DFT results

Ca4Mg3Au (space group P4/mmm, #123); r2SCAN; shortest Ca–Au distance 3.14 Å; shortest Ca–Mg distance 3.42 Å
Y4IrGa3 (space group Pmm2, #25); r2SCAN; shortest Ir–Ga distance 2.59 Å; NN Ga–Ga separation 2.61 Å; shortest Y–Ir distance 2.96 Å; shortest Y–Ga distance 3.01 Å
La4PtPSe2 (space group P2/m, #10); r2SCAN+rVV10; shortest La–Pt distance 2.93 Å; shortest La–P distance 2.96 Å; shortest La–Se distance 3.06 Å
Ta2NbIr (space group Fm-3m); r2SCAN; shortest Ta–Ir distance 2.79 Å; shortest Ta–Nb distance 2.79 Å
Cs2NaTiF6 (space group C2/m, #12); r2SCAN+U; shortest Ti–F distance 1.97 Å; shortest Na–F distance 2.24 Å; shortest Cs–F distance 3.06 Å
Ba2Ir2In3 (space group C2/m, #12); r2SCAN; shortest Ir–In distance 2.72 Å; shortest Ba–Ir distance 3.14 Å
Ti5Pd4Cu (space group Pmmm); r2SCAN; NN Ti–Ti separation 2.62 Å; shortest Ti–Cu distance 2.72 Å; shortest Pd–Cu distance 2.73 Å; shortest Ti–Pd distance 2.77 Å
NaCaPO4 (space group Cmcm, #63); r2SCAN; shortest P–O distance 1.53 Å; shortest Ca–O distance 2.30 Å; shortest Na–O distance 2.35 Å
AlAsO4 (space group Cmmm, #65); r2SCAN; shortest As–O distance 1.80 Å; shortest Al–O distance 1.85 Å
TiMn6Sn6 (space group P6/mmm, #191); r2SCAN; shortest Mn–Sn distance 2.75 Å; shortest Ti–Sn distance 2.92 Å
Ca3RuIn3Sn2 (space group P-62m); r2SCAN; shortest Ru–In distance 2.82 Å; shortest In–Sn distance 3.06 Å; shortest Ca–Ru distance 3.08 Å
La3CoSb (space group Pm-3m, #221); r2SCAN+rVV10; shortest La–Co distance 2.62 Å; shortest La–Sb distance 3.71 Å
Rh2VGe (space group I4/mmm); r2SCAN; shortest Rh–Ge distance 2.65 Å; shortest Rh–V distance 2.65 Å
Cs2NaNdF6 (space group Fm-3m, #225); r2SCAN; shortest Nd–F distance 2.28 Å; shortest Na–F distance 2.31 Å; shortest Cs–F distance 3.25 Å
Y2AgSn (space group P21/m, #11); r2SCAN; shortest Ag–Sn distance 2.92 Å; shortest Y–Ag distance 3.07 Å
InGa (space group C2/m, #12); r2SCAN; NN Ga–Ga separation 2.62 Å; shortest In–Ga distance 2.86 Å
AuVTe4 (space group C2/m, #12); r2SCAN+rVV10; shortest Au–Te distance 2.66 Å; shortest V–Te distance 2.75 Å
MnCu6Ga (space group P-6m2, #187); r2SCAN; NN Cu–Cu separation 2.55 Å; shortest Cu–Ga distance 2.58 Å; shortest Mn–Cu distance 2.58 Å
Ca2ZnSi2 (space group C2/m, #12); r2SCAN; NN Si–Si separation 2.34 Å; shortest Zn–Si distance 2.42 Å; shortest Ca–Si distance 3.00 Å
A15 V3Ir (space group Pm-3n, #223); r2SCAN; NN V–V separation 2.38 Å; shortest V–Ir distance 2.66 Å
Co3NiP2 (space group Pmc21, #26); r2SCAN; shortest Co–P distance 2.12 Å; shortest Ni–P distance 2.26 Å
CoCu (space group P3m1, #156); r2SCAN; NN Co–Co separation 2.44 Å; NN Cu–Cu separation 2.50 Å
AgAu7Zn2 (space group I4/mmm, #139); r2SCAN; shortest Au–Zn distance 2.65 Å; shortest Ag–Au distance 2.80 Å
SrMg9Pd2 (space group I41/amd, #141); r2SCAN; shortest Mg–Pd distance 2.81 Å; NN Mg–Mg separation 2.91 Å; shortest Sr–Mg distance 3.70 Å
ScCo3Al2 (space group P-3m1, #164); r2SCAN; shortest Co–Al distance 2.43 Å; shortest Sc–Co distance 2.54 Å
ScAl7 (space group Fm-3m, #225); r2SCAN; NN Al–Al separation 2.87 Å; shortest Sc–Al distance 2.87 Å
Rb4U3PuO12 (space group C2/m, #12); r2SCAN+U; shortest U–O distance 2.06 Å; shortest Pu–O distance 2.23 Å; shortest Rb–O distance 3.05 Å
K3NbO(AsO4)2 (space group Pnma, #62); r2SCAN; shortest As–O distance 1.64 Å; shortest Nb–O distance 1.74 Å; shortest K–O distance 2.53 Å
RbPbLaBr6 (space group P-31c, #163); r2SCAN+rVV10; shortest La–Br distance 2.95 Å; shortest Pb–Br distance 3.02 Å; shortest Rb–Br distance 3.39 Å
MoFeAs (space group Pnma); r2SCAN; shortest Fe–As distance 2.31 Å; shortest Mo–As distance 2.56 Å
Na2BiPaO6 (space group R3, #146); r2SCAN; shortest Bi–O distance 2.09 Å; shortest Pa–O distance 2.15 Å; shortest Na–O distance 2.37 Å
Ba3FeSb2O9 (space group C2/m, #12); r2SCAN+U; shortest Sb–O distance 1.94 Å; shortest Fe–O distance 2.06 Å; shortest Ba–O distance 2.86 Å